Calculated properties

When monoclinic Ca2Ge3O8 in C2/m is calculated with r2SCAN meta-GGA, the ΔH_f is -2.36 eV atom⁻¹.
We ran r2SCAN meta-GGA on KNaPdAs2 in Cmcm and found that its ΔH_f is -0.62 eV atom⁻¹.
We ran DFT-LDA on monoclinic Sc5GeSe3S2 in Cm (remark: doubtful: it includes the strain energy of another functional's geometry) and found that its ΔH_f is -1.78 eV atom⁻¹.
We ran DFT (PBEsol) on ScZrInGa in P4mm and found that its ΔH_f is -0.52 eV atom⁻¹.